WC run on cubic BN finished: effective mass of electrons = 0.38 m_e
LDA run on monoclinic Y2Pd6Al (space group C2/m, No. 12) finished: density of states N(E) averaged over approximately EF ± 0.2 eV = 0.340 states/eV per atom
TASK run on monoclinic C4S6 (space group P2_1/c, No. 14), -3% biaxial strain parallel to (010) finished: calculated bandgap = 2.33 eV
optB88-vdW run on tetragonal FeSbO4 (space group I4_1md, No. 109) finished: net magnetic moment μ = 0.00 μ_B/atom
HSE06 run on orthorhombic NiMnO2F2 (space group Cmmm, No. 65) (remark: not the ground state) finished: highest spin moment of any atom = 3.429 Bohr magnetons
LDA run on cubic Sc3GeN (space group Pm-3m, No. 221), at a pressure of 12 GPa finished: atomic volume = 14.4 A^3/atom
r2SCAN+D3(BJ) run on monoclinic ScBr2I (space group C2/m, No. 12), (001)-plane biaxial strain: +2.4%, cell clamped out of plane finished: harmonic average of the effective mass of holes over crystal directions = 0.810 m_e, total energy per atom referenced to zero strain = 5.343 meV atom⁻¹, average in-plane stress (σxx + σyy)/2 (tensile > 0) = 1.098 GPa
HSE06+D3 run on rhombohedral C6F15P (space group R-3, No. 148), at a pressure of 6 GPa finished: calculated Eg^dir = 6.155 eV
PBEsol run on orthorhombic Ag4Co (space group Ibam, No. 72), [100] axis strained uniaxially by -0.75% finished: net magnetic moment μ = 0.32 μ_B/atom
MACE-MPA-0 (machine-learned potential) run on tetragonal Ti2Ru4Ni2B (space group I4/mmm, No. 139) finished: atomic volume = 12.9 A^3/atom
DD-RSH-CAM run on tetragonal YGa2AlN4 (space group I-4, No. 82) finished: calculated Eg^dir = 4.039 eV
SCAN0 run on monoclinic SrGe3Te4 (space group Pm, No. 6), constrained to the BaGe3Te4 lattice finished: energy at which optical absorption first reaches 10 per micrometre = 2.090 eV, R(589 nm) = 38.41 %, 589 nm refractive index = 4.198, Im(ñ) at 589 nm = 0.495, 193 nm refractive index = 1.449, Im(ñ) at 193 nm = 2.333
PET-OMat-S (machine-learned potential) run on rhombohedral HfZrTi2N4 (space group R3m, No. 160) finished: compression modulus = 253 GPa
optB88-vdW run on Sc2InSe (space group R3m) finished: density of states N(E) averaged over approximately EF ± 0.2 eV = 0.724 states/eV per atom, mean carrier speed at the Fermi energy = 3.095 10⁵ m/s
MACE-MPA-0 (machine-learned potential) run on cubic TiFe4Ir (space group F-43m, No. 216) finished: compression modulus = 141 GPa
r2SCAN run on triclinic Co4FePtNi12 (space group P-1, No. 2), [100] axis strained uniaxially by -2% finished: atomic volume = 10.9 A^3/atom